Computed values

* Ga3Pu(BO3)4 in C2: r2SCAN volume magnetization μ0M 0.30 T
* Y2ZrNi9 in R-3m: r2SCAN volume magnetization μ0M 0.11 T, spin polarization at EF -48 %
* SnPuO in P4/nmm: r2SCAN volume magnetization μ0M 0.91 T, spin polarization at EF 86 %
* InCo8Hf3 in P3m1: r2SCAN volume magnetization μ0M 0.75 T, spin polarization at EF -59 %
* Ga2Sc6C in Fm-3m: r2SCAN volume magnetization μ0M 0.074 T, spin polarization at EF 25 %
* Tl3MnAl2Te6 in C2/m: r²SCAN+rVV10 volume magnetization μ0M 0.15 T, spin polarization at EF 79 %
* PtSc4C2 in Cmcm: r2SCAN volume magnetization μ0M 0.15 T, spin polarization at EF 53 %
* AcCo3K2F12 in R-3: r²SCAN+U volume magnetization μ0M 0.43 T, spin polarization at EF -100 %
* Rh4Sc11 in Fm-3m: r2SCAN volume magnetization μ0M 0.017 T, spin polarization at EF 4 %
* NpCa2RbBr8 in P2/m: r²SCAN+U volume magnetization μ0M 0.11 T
* CuNi2Mn3(PO4)6 in P1: r²SCAN+U volume magnetization μ0M 0.34 T, spin polarization at EF 100 %
* FeAg2F6 in P4_2/mnm: r²SCAN+U volume magnetization μ0M 0.37 T, spin polarization at EF 100 %
* Ce3CBi in Pm-3m: r2SCAN volume magnetization μ0M 0.28 T, spin polarization at EF 50 %
* Ca5Sr3 in R-3m: r2SCAN volume magnetization μ0M 0.025 T, spin polarization at EF -15 %
* SnCeK2Te4 in P2/m: r²SCAN+rVV10 volume magnetization μ0M 0.037 T, spin polarization at EF 55 %
* Cs2KCrF6 in Fm-3m: r²SCAN+U volume magnetization μ0M 0.19 T